| Formula | Space group | Case | Theory | Direction-averaged hole mass mh (harmonic mean) [m₀] | Energy difference ΔE with respect to the unstrained lattice [meV/atom] | Half-trace of the in-plane stress tensor (compression negative) [GPa] |
|---|---|---|---|---|---|---|
| K₃TeF | Pm3̄m | biaxially strained by +2.4% in the (001) plane, cell otherwise fixed | PBEsol | 0.668 | 4.799 | 1.181 |